Computed values

Al2NP (R3m) by vdW-DF-C09 -> bulk modulus B0 109 GPa
sodium lead bromide Na2PbBr4 (Cmmm) by PET-OMAD-S (machine-learned potential) -> bulk modulus B0 12 GPa